Computed values

When monoclinic ordered LiTa0.5Nb0.5O3 (C2) is calculated with DFT (PBEsol), the E_f is -2.7 eV per atom.
We ran PET-OMat-S (machine-learned potential) on PdAs2 (I4/mmm) (remark: doubtful: it includes the strain energy of another functional's geometry) and found that its E_f is 0.0 eV per atom.